DFT results

crystal  case  theory  remark  highest optical phonon frequency at Γ [1/cm]
wurtzite MgTe  -1% biaxial strain in the (11-20) plane  PBEsol  without LO-TO splitting  263